Calculated properties

With HSE, we obtain for the (Al_Ga–Zn_Ga) defect complex in monoclinic Ga2O3 (charge +1, spin 1, on the Ga site with 4 O at a mean 1.84 Å and the Ga site with 6 O at a mean 2.00 Å, about C1 symmetry) a total net spin on aluminum atoms of -0.01 electrons, a total net spin on gallium atoms of -0.04 electrons, a total net spin on oxygen atoms of 2.04 electrons and a total net spin on zinc atoms of 0.01 electrons.